Calculated properties

a 4-atom Mn cluster on bare RuAl(110), lowest flat-lying form by PBEsol => shortest intracluster Mn–Mn distance 2.46 angstrom, shortest distance to a surface Ru atom 2.37 angstrom, Q_Bader of the cluster 0.69 e, net Hirshfeld spin moment of the cluster 7.6 μB, cluster–support adhesion energy, E_adh (gas-phase cluster fixed in the adsorbed geometry as reference, positive for binding) 11.98 eV
Mn_3/F-TiN(111) (full F layer on the next N sites), most stable three-dimensional or standing geometry by r2SCAN+rVV10 (remark: an idealized termination) => shortest intracluster Mn–Mn distance 2.54 angstrom, shortest distance to a surface F atom 2.06 angstrom, Q_Bader of the cluster 0.95 e, net Hirshfeld spin moment of the cluster 3.9 μB, cluster–support adhesion energy, E_adh (gas-phase cluster fixed in the adsorbed geometry as reference, positive for binding) 1.24 eV